{"formula": "CH2C(CH2)NC(CH3)NC(CH2)CH2/δ-Ni2Si(100) (Ni-terminated, axes b < a < c)", "xc": "optB88-vdW//rev-vdW-DF2", "remark": "the same calculation in rev-vdW-DF2 missed its lab check", "formation energy (against CH4(g), NH3(g) and H2(g)) [eV]": 7.36}
{"formula": "a-MoO3 with 4.1 OH/nm² (Mo native oxide model)", "case": "HfCl4 adsorbed on a full inhibitor layer of butanethiol (bound by BuSH + OH* → C4H9S* + H2O; 4.1 per nm²), 1.46 nm² of surface per supercell", "xc": "optB88-vdW//r2SCAN+rVV10", "remark": "not checked against measurements; includes a rearrangement of the surface; one patch of a glass that a learned potential made", "molecular adsorption energy (negative if bound) [eV]": -0.68}